Relaxed structures from a DFT study of cyclo[C(CH3)CH2CH2CHCH] adsorbed on Ir(100)

They can include metastable forms and reference structures, such as a clean host or a free molecule. Learned potentials proposed many of the starting structures, and made any amorphous part.

A slab (C6H9Ir80), relaxed in rev-vdW-DF2 with the first 48 atoms held:
95
Lattice="10.9144 0 0 0 10.9144 0 0 0 25" pbc="T T F"
Ir 0 0 6
Ir 2.729 0 6
Ir 5.457 0 6
Ir 8.186 0 6
Ir 0 2.729 6
Ir 2.729 2.729 6
Ir 5.457 2.729 6
Ir 8.186 2.729 6
Ir 0 5.457 6
Ir 2.729 5.457 6
Ir 5.457 5.457 6
Ir 8.186 5.457 6
Ir 0 8.186 6
Ir 2.729 8.186 6
Ir 5.457 8.186 6
Ir 8.186 8.186 6
Ir 1.364 1.364 7.929
Ir 4.093 1.364 7.929
Ir 6.822 1.364 7.929
Ir 9.55 1.364 7.929
Ir 1.364 4.093 7.929
Ir 4.093 4.093 7.929
Ir 6.822 4.093 7.929
Ir 9.55 4.093 7.929
Ir 1.364 6.822 7.929
Ir 4.093 6.822 7.929
Ir 6.822 6.822 7.929
Ir 9.55 6.822 7.929
Ir 1.364 9.55 7.929
Ir 4.093 9.55 7.929
Ir 6.822 9.55 7.929
Ir 9.55 9.55 7.929
Ir 0 0 9.859
Ir 2.729 0 9.859
Ir 5.457 0 9.859
Ir 8.186 0 9.859
Ir 0 2.729 9.859
Ir 2.729 2.729 9.859
Ir 5.457 2.729 9.859
Ir 8.186 2.729 9.859
Ir 0 5.457 9.859
Ir 2.729 5.457 9.859
Ir 5.457 5.457 9.859
Ir 8.186 5.457 9.859
Ir 0 8.186 9.859
Ir 2.729 8.186 9.859
Ir 5.457 8.186 9.859
Ir 8.186 8.186 9.859
Ir 1.368 1.359 11.813
Ir 4.093 1.364 11.815
Ir 6.819 1.367 11.817
Ir 9.549 1.369 11.813
Ir 1.364 4.093 11.812
Ir 4.098 4.085 11.811
Ir 6.828 4.098 11.834
Ir 9.548 4.103 11.836
Ir 1.363 6.831 11.826
Ir 4.092 6.823 11.812
Ir 6.819 6.821 11.827
Ir 9.553 6.816 11.818
Ir 1.357 9.545 11.835
Ir 4.09 9.555 11.815
Ir 6.817 9.554 11.825
Ir 9.552 9.552 11.827
Ir 5.456 0.002 13.639
Ir 8.184 0.018 13.637
Ir 10.913 0.01 13.642
Ir 0.005 2.71 13.634
Ir 2.728 2.728 13.639
Ir 5.456 2.727 13.64
Ir 8.187 2.722 13.649
Ir 2.751 5.453 13.626
Ir 5.444 5.457 13.636
Ir 2.734 8.183 13.647
Ir 5.437 8.19 13.638
Ir 2.728 10.913 13.64
Ir 0.033 5.422 13.653
Ir 8.184 5.479 13.715
Ir 8.196 8.18 13.654
Ir 10.89 8.161 13.72
H 0.407 5.71 15.475
C 8.726 7.644 15.633
C 8.325 6.199 15.756
C 10.236 7.738 15.761
H 7.307 6.052 16.14
C 10.686 6.34 16.225
H 8.164 8.369 16.247
H 10.311 9.834 16.355
H 9.529 4.474 16.492
C 9.424 5.561 16.607
H 0.91 8.942 16.654
C 10.728 8.863 16.663
H 0.535 6.402 17.019
H 9.183 5.765 17.67
H 10.404 8.669 17.705

A slab (C6H9Ir80), relaxed in rev-vdW-DF2 with the first 48 atoms held:
95
Lattice="10.9144 0 0 0 10.9144 0 0 0 25" pbc="T T F"
Ir 0 0 6
Ir 2.729 0 6
Ir 5.457 0 6
Ir 8.186 0 6
Ir 0 2.729 6
Ir 2.729 2.729 6
Ir 5.457 2.729 6
Ir 8.186 2.729 6
Ir 0 5.457 6
Ir 2.729 5.457 6
Ir 5.457 5.457 6
Ir 8.186 5.457 6
Ir 0 8.186 6
Ir 2.729 8.186 6
Ir 5.457 8.186 6
Ir 8.186 8.186 6
Ir 1.364 1.364 7.929
Ir 4.093 1.364 7.929
Ir 6.822 1.364 7.929
Ir 9.55 1.364 7.929
Ir 1.364 4.093 7.929
Ir 4.093 4.093 7.929
Ir 6.822 4.093 7.929
Ir 9.55 4.093 7.929
Ir 1.364 6.822 7.929
Ir 4.093 6.822 7.929
Ir 6.822 6.822 7.929
Ir 9.55 6.822 7.929
Ir 1.364 9.55 7.929
Ir 4.093 9.55 7.929
Ir 6.822 9.55 7.929
Ir 9.55 9.55 7.929
Ir 0 0 9.859
Ir 2.729 0 9.859
Ir 5.457 0 9.859
Ir 8.186 0 9.859
Ir 0 2.729 9.859
Ir 2.729 2.729 9.859
Ir 5.457 2.729 9.859
Ir 8.186 2.729 9.859
Ir 0 5.457 9.859
Ir 2.729 5.457 9.859
Ir 5.457 5.457 9.859
Ir 8.186 5.457 9.859
Ir 0 8.186 9.859
Ir 2.729 8.186 9.859
Ir 5.457 8.186 9.859
Ir 8.186 8.186 9.859
Ir 1.355 1.373 11.832
Ir 4.093 1.363 11.812
Ir 6.835 1.376 11.838
Ir 9.544 1.372 11.849
Ir 1.363 4.091 11.826
Ir 4.094 4.092 11.816
Ir 6.832 4.082 11.835
Ir 1.372 6.822 11.807
Ir 4.093 6.822 11.812
Ir 6.818 6.817 11.81
Ir 9.551 6.822 11.806
Ir 1.368 9.55 11.808
Ir 4.092 9.544 11.81
Ir 6.818 9.552 11.809
Ir 9.548 9.553 11.811
Ir 9.552 4.088 11.852
Ir 2.738 2.728 13.639
Ir 5.432 2.723 13.637
Ir 0.016 5.487 13.627
Ir 2.733 5.458 13.637
Ir 5.452 5.462 13.635
Ir 8.173 5.493 13.631
Ir 0 8.182 13.631
Ir 2.729 8.185 13.636
Ir 5.458 8.185 13.637
Ir 8.186 8.18 13.63
Ir 0.018 10.881 13.634
Ir 2.736 10.911 13.634
Ir 5.446 10.906 13.632
Ir 8.169 10.877 13.642
Ir 0.01 2.712 13.712
Ir 8.147 2.72 13.807
H 8.378 0.248 15.792
C 10.541 2.648 15.811
C 9.244 3.34 15.764
H 10.764 0.432 15.892
H 9.171 4.423 15.896
C 8.138 2.45 15.987
H 0.455 3.21 16.261
C 8.72 1.109 16.435
C 10.254 1.271 16.425
H 6.022 2.257 16.409
H 6.605 3.943 16.356
C 6.87 2.919 16.655
H 8.338 0.855 17.439
H 10.656 1.243 17.453
H 7.003 2.895 17.753

A slab (C6H9Ir80), relaxed in rev-vdW-DF2 with the first 48 atoms held:
95
Lattice="10.9144 0 0 0 10.9144 0 0 0 25" pbc="T T F"
Ir 0 0 6
Ir 2.729 0 6
Ir 5.457 0 6
Ir 8.186 0 6
Ir 0 2.729 6
Ir 2.729 2.729 6
Ir 5.457 2.729 6
Ir 8.186 2.729 6
Ir 0 5.457 6
Ir 2.729 5.457 6
Ir 5.457 5.457 6
Ir 8.186 5.457 6
Ir 0 8.186 6
Ir 2.729 8.186 6
Ir 5.457 8.186 6
Ir 8.186 8.186 6
Ir 1.364 1.364 7.929
Ir 4.093 1.364 7.929
Ir 6.822 1.364 7.929
Ir 9.55 1.364 7.929
Ir 1.364 4.093 7.929
Ir 4.093 4.093 7.929
Ir 6.822 4.093 7.929
Ir 9.55 4.093 7.929
Ir 1.364 6.822 7.929
Ir 4.093 6.822 7.929
Ir 6.822 6.822 7.929
Ir 9.55 6.822 7.929
Ir 1.364 9.55 7.929
Ir 4.093 9.55 7.929
Ir 6.822 9.55 7.929
Ir 9.55 9.55 7.929
Ir 0 0 9.859
Ir 2.729 0 9.859
Ir 5.457 0 9.859
Ir 8.186 0 9.859
Ir 0 2.729 9.859
Ir 2.729 2.729 9.859
Ir 5.457 2.729 9.859
Ir 8.186 2.729 9.859
Ir 0 5.457 9.859
Ir 2.729 5.457 9.859
Ir 5.457 5.457 9.859
Ir 8.186 5.457 9.859
Ir 0 8.186 9.859
Ir 2.729 8.186 9.859
Ir 5.457 8.186 9.859
Ir 8.186 8.186 9.859
Ir 1.364 1.363 11.812
Ir 4.086 1.364 11.807
Ir 6.82 1.364 11.806
Ir 9.554 1.368 11.81
Ir 1.363 4.094 11.816
Ir 4.095 4.095 11.826
Ir 9.539 4.104 11.835
Ir 1.364 6.823 11.812
Ir 4.102 6.813 11.832
Ir 6.827 6.814 11.849
Ir 9.537 6.81 11.838
Ir 6.823 9.547 11.811
Ir 9.553 9.548 11.809
Ir 1.365 9.556 11.81
Ir 4.089 9.551 11.808
Ir 6.82 4.098 11.852
Ir -0.001 0.001 13.637
Ir 2.728 0.001 13.636
Ir 5.457 0.004 13.631
Ir 8.185 0.006 13.631
Ir 0.005 2.724 13.635
Ir 2.724 2.727 13.637
Ir 5.442 2.699 13.627
Ir 8.199 2.693 13.631
Ir 0.025 5.462 13.638
Ir 2.719 5.458 13.639
Ir 0.011 8.194 13.633
Ir 2.721 8.189 13.634
Ir 5.439 8.219 13.634
Ir 8.203 8.224 13.642
Ir 5.447 5.473 13.712
Ir 8.225 5.466 13.807
C 7.132 4.843 15.761
C 5.831 5.53 15.809
H 7.984 7.939 15.793
H 7.209 3.761 15.897
H 5.6 7.746 15.896
C 8.234 5.738 15.988
H 5.005 4.966 16.259
H 9.769 4.248 16.36
H 10.349 5.936 16.409
C 6.114 6.908 16.427
C 7.646 7.076 16.436
C 9.503 5.272 16.656
H 8.028 7.33 17.441
H 5.712 6.93 17.456
H 9.37 5.299 17.754

A slab (C6H9Ir80), relaxed in rev-vdW-DF2 with the first 48 atoms held:
95
Lattice="10.9144 0 0 0 10.9144 0 0 0 25" pbc="T T F"
Ir 0 0 6
Ir 2.729 0 6
Ir 5.457 0 6
Ir 8.186 0 6
Ir 0 2.729 6
Ir 2.729 2.729 6
Ir 5.457 2.729 6
Ir 8.186 2.729 6
Ir 0 5.457 6
Ir 2.729 5.457 6
Ir 5.457 5.457 6
Ir 8.186 5.457 6
Ir 0 8.186 6
Ir 2.729 8.186 6
Ir 5.457 8.186 6
Ir 8.186 8.186 6
Ir 1.364 1.364 7.929
Ir 4.093 1.364 7.929
Ir 6.822 1.364 7.929
Ir 9.55 1.364 7.929
Ir 1.364 4.093 7.929
Ir 4.093 4.093 7.929
Ir 6.822 4.093 7.929
Ir 9.55 4.093 7.929
Ir 1.364 6.822 7.929
Ir 4.093 6.822 7.929
Ir 6.822 6.822 7.929
Ir 9.55 6.822 7.929
Ir 1.364 9.55 7.929
Ir 4.093 9.55 7.929
Ir 6.822 9.55 7.929
Ir 9.55 9.55 7.929
Ir 0 0 9.859
Ir 2.729 0 9.859
Ir 5.457 0 9.859
Ir 8.186 0 9.859
Ir 0 2.729 9.859
Ir 2.729 2.729 9.859
Ir 5.457 2.729 9.859
Ir 8.186 2.729 9.859
Ir 0 5.457 9.859
Ir 2.729 5.457 9.859
Ir 5.457 5.457 9.859
Ir 8.186 5.457 9.859
Ir 0 8.186 9.859
Ir 2.729 8.186 9.859
Ir 5.457 8.186 9.859
Ir 8.186 8.186 9.859
Ir 1.362 1.365 11.829
Ir 4.092 1.372 11.819
Ir 6.817 1.354 11.825
Ir 9.547 1.361 11.811
Ir 1.372 4.089 11.833
Ir 4.094 4.084 11.835
Ir 6.821 4.092 11.813
Ir 9.556 4.099 11.81
Ir 1.363 6.82 11.817
Ir 4.092 6.82 11.814
Ir 6.825 6.827 11.814
Ir 9.549 6.823 11.814
Ir 1.363 9.547 11.825
Ir 4.094 9.55 11.829
Ir 9.546 9.544 11.813
Ir 6.815 9.553 11.832
Ir 8.191 0.003 13.646
Ir 8.206 2.732 13.625
Ir 10.895 2.733 13.635
Ir -0.001 5.462 13.638
Ir 2.729 5.463 13.649
Ir 5.462 5.477 13.633
Ir 8.186 5.457 13.639
Ir 2.727 8.169 13.64
Ir 5.456 8.178 13.643
Ir 8.185 8.187 13.64
Ir 10.913 8.184 13.637
Ir 10.894 10.905 13.633
Ir 2.733 0.014 13.662
Ir 5.432 0.024 13.714
Ir 2.723 2.714 13.725
Ir 5.486 2.765 13.659
H 5.897 2.528 15.455
C 3.235 0.609 15.641
C 4.742 0.524 15.701
C 2.826 2.055 15.813
H 0.66 1.774 15.977
C 5.23 1.889 16.184
H 5.117 10.589 16.29
H 2.69 10.791 16.261
H 4.096 3.772 16.445
C 1.49 2.288 16.498
C 3.991 2.688 16.59
H 1.25 3.359 16.561
H 5.998 1.796 16.97
H 1.529 1.885 17.529
H 3.794 2.515 17.668
